Calculated properties

crystal & symmetry & functional & lowest optical phonon frequency at Γ (imaginary shown as negative) [cm⁻¹] & one-third of the trace of the high-frequency dielectric tensor & isotropically averaged refractive index n(λ → ∞) \\
\hline
YCuOTe & P4/nmm, no. 129 & r2SCAN & 50.73 & 7.962 & 2.822 \\